Calculated properties

a-Si3N4 with 4.3 NH2/nm² and 4.3 NH/nm², etch step (*N)2SiF2 + HF(g) + HF(g) → (*N)SiF3 + *NH + HF(g) (HF breaking the Si-N back bond, with a second HF as the proton's relay; once the site has reacted with 1 HF), at the Si that starts bonded to F at 1.59, F at 1.61, N at 1.73 and N at 1.75 Å, whose 1.73 Å bond breaks, 1.16 nm² cell by HSE06-D3(BJ)//r2SCAN+rVV10 (remark: not checked against measurements; a proton is already shared or passed in the adsorbed state; one patch of a glass that a learned potential made; one site of one small amorphous model; the surface is metastable, as it has a lower form) => total adsorption energy of the two co-adsorbed reactants (negative for exothermic adsorption) -1.55 eV
Si0.5Ge0.5(100), with OH on each dimer's Si and H on its Ge, on alternate sides of the row, etch step (*GeH)(*Si)2Si(OH) + HF(g) + H2O(g) → (*GeH)(*Si)2SiF + H2O(g) + H2O(g) (HF replacing OH, with H2O as the proton's relay), at the Si that starts bonded to O at 1.66, Si at 2.35, Si at 2.36 and Ge at 2.47 Å, whose 1.66 Å bond breaks, 1.22 nm² cell by rev-vdW-DF2//r2SCAN+rVV10 (remark: not checked against measurements; one random arrangement of the alloy) => total adsorption energy of the two co-adsorbed reactants (negative for exothermic adsorption) -1.29 eV, reaction energy from separated reactants to separated products -0.37 eV, reaction energy from separated reactants to adsorbed products -1.20 eV, desorption energy E_des of both gas-phase products 0.83 eV
H/Ge(111) at a coverage of one H on every top-layer Ge atom, etch step (*Ge)Si(OH)3 + HF(g) + H2O(g) → *GeH + H2O(g) + SiF(OH)3(g) (HF breaking the last Si-Ge back bond, with H2O as the proton's relay), 1.25 nm² cell by HSE06-D3(BJ)//r2SCAN+rVV10 with a ωB97M-V cluster correction (remark: not checked against measurements) => total adsorption energy of the two co-adsorbed reactants (negative for exothermic adsorption) -0.95 eV, reaction energy from separated reactants to separated products -1.09 eV, reaction energy from separated reactants to adsorbed products -1.76 eV, desorption energy E_des of both gas-phase products 0.68 eV
SiO2 (amorphous, OH surface density 4.1/nm²), etch step (*O)3SiF + HF(g) + MeOH(g) → (*O)2SiF2 + *OH + CH3OH(g) (HF breaking the Si-O back bond, with MeOH as the proton's relay), at the Si that starts bonded to F at 1.58, O at 1.60, O at 1.61 and O at 1.63 Å, whose 1.63 Å bond breaks, 1.45 nm² cell by rev-vdW-DF2//r2SCAN+rVV10 (remark: not checked against measurements; one patch of a glass that a learned potential made; one site of one small amorphous model; the reference surface relaxed to a lower form; the surface is metastable, as it has a lower form) => total adsorption energy of the two co-adsorbed reactants (negative for exothermic adsorption) -1.32 eV, reaction energy from separated reactants to separated products -1.29 eV, reaction energy from separated reactants to adsorbed products -2.00 eV, E_des of the gaseous product 0.71 eV
H/Si(110) at a coverage of one H on every top-layer Si atom, etch step (*Si)(*SiH)SiF2 + HF(g) + HF(g) → (*Si)SiF3 + *SiH2 + HF(g) (HF breaking the Si-Si chain bond, with a second HF as the proton's relay; once the site has reacted with 1 HF), 1.25 nm² cell by r2SCAN+rVV10 (remark: not checked against measurements) => total adsorption energy of the two co-adsorbed reactants (negative for exothermic adsorption) -0.73 eV, reaction energy E_rxn (separated reactants to separated products, best of the sites sampled) -0.92 eV
GaN(0001) with Cl:Ga(top) = 3:4, etch step *GaCl + *N + HF(g) + HF(g) → *GaCl-F + *N-H + HF(g), where F is shared with Ga and Ga (HF splitting its H-F bond over GaCl and N, with a second HF as the proton's relay), at a site where one N atom starts bonded to Ga at 1.93, Ga at 1.94, Ga at 1.95, Ga at 1.98 Å, 1.05 nm² cell by RPBE//r2SCAN+rVV10 (remark: not checked against measurements; other bonds change too; the polar slab has an unscreened field) => total adsorption energy of both molecules before reaction, negative if bound 0.29 eV, reaction energy ΔE = E(separated products) − E(separated reactants), best site found 1.27 eV
fluorinated C-type In2O3(111), 10.1 F per nm², etch step *InF3 + *O + HF(g) + HF(g) → *InF3-F + *O-H + HF(g) (HF splitting its H-F bond over InF3 and O, with a second HF as the proton's relay), at a site with one In that starts bonded to O at 2.09, O at 2.17, O at 2.29, F at 2.11, F at 2.16 and F at 2.24 Å, 1.78 nm² cell by r2SCAN+rVV10 (remark: not checked against measurements; the surface has many forms, and lower ones may exist) => total adsorption energy of the two co-adsorbed reactants (negative for exothermic adsorption) -1.61 eV